First-principles data

Compound; Space group; Theory; Result
ThRuIn; C2/m; r2SCAN meta-GGA; "per-atom electron population of the occupied Th(6d) states 2.6; thorium 6d band centre (filled states only, Fermi level at zero) -2.53 eV; per-atom electron population of the occupied Th(5f) states 0.6; thorium 5f band centre (filled states only, Fermi level at zero) -1.73 eV; per-atom electron population of the occupied Ru(4d) states 7.3; ruthenium 4d band centre (filled states only, Fermi level at zero) -2.34 eV"
Pu7O12; R-3; r2SCAN+U; "per-atom electron population of the occupied Pu(6d) states 1.3; plutonium 6d band centre (filled states only, Fermi level at zero) -4.94 eV; per-atom electron population of the occupied Pu(5f) states 5.0; plutonium 5f band centre (filled states only, Fermi level at zero) -1.79 eV; per-atom electron population of the occupied O(2p) states 4.7; oxygen 2p band centre (filled states only, Fermi level at zero) -4.34 eV"
anti-CdCl2-type Cs2O; -; r2SCAN+rVV10; "per-atom electron population of the occupied Cs(5p) states 5.9; band center ε_5p − E_VBM of occupied Cs states -8.51 eV; per-atom electron population of the occupied O(2p) states 5.4; band center ε_2p − E_VBM of occupied O states -0.39 eV"
C18H18O4S2; C2; r2SCAN+rVV10; "per-atom electron population of the occupied C(2p) states 2.7; band center ε_2p − E_VBM of occupied C states -5.32 eV; per-atom electron population of the occupied H(1s) states 0.7; band center ε_1s − E_VBM of occupied H states -5.87 eV; per-atom electron population of the occupied O(2p) states 4.4; band center ε_2p − E_VBM of occupied O states -4.37 eV"
SnPtTi6; Pm-3; r2SCAN meta-GGA; "per-atom electron population of the occupied Sn(5p) states 3.3; tin 5p band centre (filled states only, Fermi level at zero) -3.15 eV"
Zr2CrS4; C2/m; r2SCAN meta-GGA; "per-atom electron population of the occupied Cr(3d) states 4.8; chromium 3d band centre (filled states only, Fermi level at zero) -2.44 eV; per-atom electron population of the occupied Zr(4d) states 2.9; per-atom electron population of the occupied S(3p) states 4.6; sulfur 3p band centre (filled states only, Fermi level at zero) -4.56 eV"
Ga9Ru3Dy2; Cmcm; r2SCAN meta-GGA; "per-atom electron population of the occupied Ga(4p) states 2.0; gallium 4p band centre (filled states only, Fermi level at zero) -3.60 eV"
Mn3WP6O24; R3; r2SCAN+U; "per-atom electron population of the occupied Mn(3d) states 4.7; band center ε_3d − E_VBM of occupied Mn states -4.15 eV; per-atom electron population of the occupied W(5d) states 3.0; band center ε_5d − E_VBM of occupied W states -5.57 eV; per-atom electron population of the occupied P(3p) states 1.0; band center ε_3p − E_VBM of occupied P states -5.17 eV"